Relaxed structures from a DFT study of the aqueous cleavage of the Si-O bond of Si(OSiH3)F2-OSiH3 (a cluster model of SiO2) by water; no further explicit waters

They can include metastable forms and fragments. Learned potentials proposed many of the starting structures.

The reactants' complex (2 F, 8 H, 3 O and 3 Si atoms, singlet), relaxed in B3LYP-D4 in a continuum of water:
16
pbc="F F F"
F -2.436 0.335 -0.679
Si -1.426 0.664 0.513
F -2.343 1.471 1.55
O -0.276 1.657 0.037
Si 1.207 2.007 -0.613
O -0.953 -0.669 1.245
Si 0.121 -1.907 1.491
O 0.179 -0.932 -1.63
H 1.134 1.888 -2.086
H 1.525 3.399 -0.23
H 2.219 1.079 -0.065
H -0.074 -2.375 2.88
H 1.502 -1.41 1.306
H -0.173 -3.001 0.54
H -0.329 -1.743 -1.783
H 0.124 -0.461 -2.476

The products' complex (2 F, 8 H, 3 O and 3 Si atoms, singlet), relaxed in B3LYP-D4 in a continuum of water:
16
pbc="F F F"
F 0.29 3.099 -0.096
Si 0.273 1.919 -1.176
F 0.624 2.656 -2.549
O 1.426 0.882 -0.805
Si 2.056 -0.605 -0.438
O -1.377 -0.934 0.107
Si -1.459 -0.996 1.777
O -1.196 1.292 -1.311
H 1.467 -1.625 -1.333
H 3.518 -0.522 -0.641
H 1.752 -0.917 0.975
H -0.93 0.313 2.215
H -0.626 -2.108 2.29
H -2.861 -1.173 2.222
H -1.579 -1.725 -0.418
H -1.375 0.444 -0.818

An intermediate (2 F, 8 H, 3 O and 3 Si atoms, singlet), relaxed in B3LYP-D4 in a continuum of water:
16
pbc="F F F"
F -1.765 0.002 0.167
Si -0.341 -0.649 -0.404
F -1.085 -1.816 -1.237
O 0.156 0.646 -1.254
Si -0.34 2.2 -1.537
O 0.314 -0.991 1.045
Si -0.051 -0.769 2.645
O 1.327 -1.603 -1.109
H 0.697 2.836 -2.379
H -1.639 2.199 -2.25
H -0.472 2.934 -0.256
H -1.28 -1.518 2.995
H -0.242 0.672 2.928
H 1.096 -1.29 3.422
H 2.157 -1.294 -0.706
H 1.467 -1.559 -2.071

An intermediate (2 F, 8 H, 3 O and 3 Si atoms, singlet), relaxed in B3LYP-D4 in a continuum of water:
16
pbc="F F F"
F 1.904 1.246 -0.984
Si 1.177 -0.152 -0.613
F 1.31 -0.764 -2.156
O -0.457 -0.142 -0.559
Si -1.75 -0.562 -1.506
O 0.978 0.619 1.206
Si -0.514 0.978 1.961
O 2.096 -1.29 0.134
H -1.688 -2.004 -1.838
H -1.752 0.243 -2.749
H -2.964 -0.274 -0.711
H -1.241 1.972 1.154
H -1.281 -0.265 2.153
H -0.111 1.551 3.264
H 1.798 0.788 1.703
H 2.496 -1.944 -0.46
